Calculated properties

Calculations on a substrate-free Hf0.5Zr0.5O2 film 6 cation layers thick, cut parallel to the (001) plane of the tetragonal P42/nmc crystal (indices based on a 3.6 × 3.6 × 5.2 Å unit cell, layered Hf/Zr ordering, 4 adsorbed H2O per face, 26 Å² surface cell) with HSE06 on r²SCAN+rVV10 geometries (remark: the same calculation in r2SCAN+rVV10 missed its lab check; it may have no barrier to the lower form; only metastable) yield a surface energy (mean of both faces, relative to the crystal and free H2O at 0 K) of -0.5 J/m2.